DFT results

* bare Co(0001) versus amorphous SiO2 with 4.1 OH per nm², initial uptake of (2,4-dimethylpentadienyl)(ethylcyclopentadienyl)ruthenium with no inhibitor, precursor at 10 Pa: transition-state theory on r2SCAN+rVV10 (no better than guessing on published processes) (remark: this method missed its lab check on sticking probabilities; first steps on ideal surfaces, not a film's selectivity; one patch of a glass that a learned potential made; the limits are for a further step that takes 1 s or no time; the slab has a lower form; this approach missed its lab check on selectivity; uptake on SiO2 is rough) lower limit of the common logarithm of the Co(0001)-to-SiO2 uptake-rate ratio at 150 °C 0.0, upper estimate of log10 of the uptake rate on Co(0001) relative to SiO2 at 150 °C 7.8